compound, space group, system, functional, substitution energy [eV]
beryllium telluride, R-3m, "Te-site Se (Se_{Te}), 1 of 26 replaced", PET-OMat-S+D3(BJ) (machine-learned potential), -0.82